| Compound | Case | Method | Remark | Result |
|---|---|---|---|---|
| anatase TiO2(001) hydroxylated to 4.7 terminal OH groups/nm² | surface Ti atom (bonded to 6 O; 1.5 Å below the adsorbate-free surface's top heavy atom) beside reacted MoF6 (split into F5MoO (with O from the slab, on Ti) and F (on Ti)), coverage 0.78 per nm² | r2SCAN ΔSCF on r2SCAN+rVV10 geometries | its lab check passed, but had no case like this; the real surface's full reconstruction is left out; other products may be lower; less sure for a transition metal in a compound | Ti 2p3/2 binding energy shift relative to the substrate peak 0.07 eV; initial-state Ti 2p3/2 chemical shift referenced to the substrate signal -0.17 eV; Ti 2p3/2 final-state shift vs. the substrate line 0.24 eV |
| bare TiN(100) | surface Ti atom (bonded to 5 N and H, and to C of the adsorbate; 0.1 Å below the adsorbate-free surface's top heavy atom) beside intact adsorbed GaEt3, coverage 0.86 per nm² | r2SCAN ΔSCF on r2SCAN+rVV10 geometries | its lab check passed, but had no case like this | Ti 2p3/2 binding energy shift relative to the substrate peak 0.08 eV; initial-state Ti 2p3/2 chemical shift referenced to the substrate signal 0.18 eV; Ti 2p3/2 final-state shift vs. the substrate line -0.10 eV |
| bare C54-TiSi2(001) | surface Ti atom (bonded to 8 Si, and to I and Hf of the adsorbate; level with the adsorbate-free surface's top heavy atom; one of 2 alike) beside intact adsorbed HfI4, coverage 0.64 per nm² | r2SCAN ΔSCF on r2SCAN+rVV10 geometries | its lab check passed, but had no case like this; the thin slab distorts; the surface is metastable, as it has a lower form | Ti 2p3/2 binding energy shift relative to the substrate peak 0.55 eV; initial-state Ti 2p3/2 chemical shift referenced to the substrate signal 0.86 eV; Ti 2p3/2 final-state shift vs. the substrate line -0.31 eV |
| bare Ru(0001) | Ti atom (in Cl2Ti; bonded to 2 Cl, and to 4 Ru of the surface) of the adsorbed product of the step TiCl3* → TiCl2* + Cl* (earlier: TiCl4 dissociates at its bond to Cl), coverage 0.99 per nm² | PBEsol ΔSCF on r2SCAN+rVV10 geometries | not checked against measurements; the product may have lower forms; less sure for a transition metal in a compound | ΔE_B(Ti 2p3/2) relative to Ti bound to 4 Cl in TiCl4(g), with the adsorbate-free work function φ added to the Fermi-referenced E_B -5.15 eV |
| non-crystalline Al2O3 carrying 7.2 OH per nm² of surface | Ti atom (bonded to 4 I, and to 2 O of the surface) of intact adsorbed TiI4, coverage 0.90 per nm² | HSE06 ΔSCF on r2SCAN+rVV10 geometries | not checked against measurements; one small patch, and a learned potential made the glass; the surface is metastable, as it has a lower form; partly dissociated, with a bond stretched by over 18%; a bond of the surface opens; less sure for a transition metal in a compound | core-level Ti 2p3/2 binding-energy shift (relative to Ti bonded to 4 I in gaseous titanium tetraiodide) -1.01 eV |
| Mo(110) (clean surface) | Ti atom (in Cl2Ti; bonded to 2 Cl, and to 4 Mo of the surface) of the adsorbed product of the step TiCl3* → TiCl2* + Cl* (earlier: TiCl4 dissociates at its bond to Cl), coverage 0.89 per nm² | RPBE ΔSCF on r2SCAN+rVV10 geometries | not checked against measurements; the product may have lower forms; less sure for a transition metal in a compound | ΔE_B(Ti 2p3/2) relative to Ti bound to 4 Cl in TiCl4(g), with the adsorbate-free work function φ added to the Fermi-referenced E_B -6.28 eV |